Calculated properties

Calculations on the reaction Sr-O + H2O → Sr-OH + H-O of one molecule with one Sr-O bond in amorphous SrTiO3 network (at one 2.65 Å bond picked as typical, with the attacked Sr bonded to 7 O, and the leaving O to 1 Ti and 3 Sr at angles of 101°, 116° and 125° to the bond, in the product) with r2SCAN+rVV10 (remark: a learned potential made the glass; other bonds change too) yield a separation between the Sr under attack and the departing O of 5.20 Å, a r(Sr_attacked–O_molecule) of 2.67 Å, a distance of the transferred hydrogen atom from the molecule's oxygen atom of 3.37 Å and a r(leaving O···transferred H) of 0.97 Å.